DFT results

Q: What does DFT (r2SCAN) give for monoclinic barium iron titanium nitride (Ba₃FeTiN₄) (C2/c, No. 15)?
A: The site magnetic moment (max.) is 2.48 Bohr magnetons, the magnetization is 0.00 T and the E(lowest non-FM order) − E(FM) is -416 meV per magnetic atom.